{"formula": "Mo", "sg": "Im-3m", "case": "spin-orbit: if heavy", "xc": "phonons alone in r2SCAN, at 300 K", "phonon-limited resistivity at 300 K in r2SCAN, with any correction for spin-orbit coupling [μΩ cm]": 5.47, "mean free path of electrons at 300 K in r2SCAN, with any correction for spin-orbit coupling [nm]": 13.1}
{"formula": "NaOCN", "sg": "R3m", "case": "(01-12) surface", "xc": "r2SCAN+rVV10", "surface energy [J/m2]": 0.3}
{"formula": "triclinic SrMgCr(PO4)2", "sg": "P-1", "xc": "r2SCAN+U", "shear modulus [GPa]": 48, "Young's modulus [GPa]": 123}
{"formula": "orthorhombic Nd3AlO6", "sg": "Cmc2_1", "xc": "DFT (r2SCAN)", "electron-phonon coupling λ with 0.1 electrons per atom in r2SCAN": 0.36, "logarithmic mean energy of the phonons that couple with 0.1 electrons per atom in r2SCAN [meV]": 17.8, "superconducting temperature by anisotropic theory with 0.1 electrons per atom in r2SCAN [K]": 0.3, "superconducting temperature with 0.1 electrons per atom in r2SCAN [K]": 0.3}